DFT results

Fe7Al (I4/mmm) by DFT-PBEsol → resistivity ρ at 300 K 48.0 uOhm cm
Fe15Ni (Pm-3m) by DFT-PBEsol → resistivity ρ at 300 K 17.0 uOhm cm
ThCu2 (P6/mmm) by DFT-r2SCAN → resistivity ρ at 300 K 25.0 uOhm cm
Ho2RhSi3 (P63/mmc) by DFT-r2SCAN → resistivity ρ at 300 K 34.0 uOhm cm